Simulation summary

GFN1-xTB (tight binding) predicts that TaSi5C6 in P3m1 has a shear modulus (VRH average) of 101.6 GPa, a Young's modulus (Voigt–Reuss–Hill average) of 258.3 GPa, a single-crystal elastic constant C11 of 350.0 GPa, a single-crystal elastic constant C12 of 122.7 GPa, a single-crystal elastic constant C13 of 88.67 GPa and a single-crystal elastic constant C33 of 390.1 GPa.